DFT results

Calculations on a substrate-free HfO₂ film 6 cation layers thick, cut parallel to the (001) plane of the monoclinic P21/c crystal (2×1 cell, bare, 2 In_Hf + 1 V_O per 53 Å² cell, dopants in the second cation layer) with r2SCAN+rVV10 (remark: not checked against measurements) yield an average effective coordination number (ECN) of indium atoms of 5.25, an average In bond length of 2.146 Å, an average Bader effective charge of In of 1.94 e, a distance between the two closest In atoms of 3.77 Å, a minimum distance between In and the oxygen vacancy of 2.09 Å and an average bond vector change in regions remote from the dopants of 0.03 Å.